Computed values

Fe₂Ru in Fmmm, No. 69, (100) face, 7.2 Å slab by GGA-PBE → average nearest-neighbour interatomic distance 2.422 Å, film thickness t from the outermost nuclear positions 5.525 Å, minimum atomic pair distance r_min 2.379 Å